{"formula": "Li2S (111)/SrAl4O7 (110) junction, lattice match 2", "xc": "r2SCAN+rVV10 with HSE06 band edges", "valence offset (film less substrate) [eV]": 1.74, "conduction offset (film less substrate) [eV]": 0.475}
{"formula": "SnO2 (100)/TeO3 (01-12) junction, lattice match 2", "xc": "r2SCAN+rVV10 with HSE06 band edges", "valence offset (film less substrate) [eV]": 0.231, "conduction offset (film less substrate) [eV]": -0.0626}
{"formula": "SrF2 (110)/LaOF (100) junction, lattice match 2", "xc": "r2SCAN+rVV10 with HSE06 band edges", "valence offset (film less substrate) [eV]": -2.94, "conduction offset (film less substrate) [eV]": -0.268}
{"formula": "InP (111)B/rhombohedral Al2O3 (0001) junction", "xc": "r2SCAN+rVV10 with HSE06 band edges", "valence offset (film less substrate) [eV]": 2.38, "conduction offset (film less substrate) [eV]": -4.44}
{"formula": "ZrS3 (001)/Sr3P2O8 (01-12) junction", "xc": "r2SCAN+rVV10 with HSE06 band edges", "valence offset (film less substrate) [eV]": 0.379, "conduction offset (film less substrate) [eV]": -5.19}
{"formula": "Pnma SrZrO3(010) on Pbam PbZrO3(001)", "xc": "r2SCAN+rVV10 with HSE06 band edges", "valence offset (film less substrate) [eV]": -0.917, "conduction offset (film less substrate) [eV]": 0.852}
{"formula": "La4Ti3O12 (0001)/SnSe (100) (Pnma) junction", "xc": "r2SCAN+rVV10 with HSE06 band edges", "valence offset (film less substrate) [eV]": -2.19, "conduction offset (film less substrate) [eV]": 1.32}
{"formula": "PbI2 (0001) [4H polytype]/rhombohedral InSe (0001) junction", "xc": "r2SCAN+rVV10 with HSE06 band edges", "valence offset (film less substrate) [eV]": -0.868, "conduction offset (film less substrate) [eV]": 0.206}
{"formula": "TiO2 (101) (I41/amd)/ScAlN2 (100) [wurtzite (11-20)] junction", "xc": "r2SCAN+rVV10 with HSE06 band edges", "valence offset (film less substrate) [eV]": -2.68, "conduction offset (film less substrate) [eV]": -3.30}
{"formula": "BeO (10-10)/orthorhombic CsPbBr3 (010) junction", "xc": "r2SCAN+rVV10 with HSE06 band edges", "valence offset (film less substrate) [eV]": -3.16, "conduction offset (film less substrate) [eV]": 4.77}
{"formula": "Pm-3m SrTiO3(100) on R-3m Ba3Nb2O8(01-12)", "xc": "r2SCAN+rVV10 with HSE06 band edges", "valence offset (film less substrate) [eV]": 0.674, "conduction offset (film less substrate) [eV]": -2.18}
{"formula": "P42/mnm MgF2(100) on Fm-3m PbS(100)", "xc": "r2SCAN+rVV10 with HSE06 band edges", "valence offset (film less substrate) [eV]": -7.10, "conduction offset (film less substrate) [eV]": 2.09}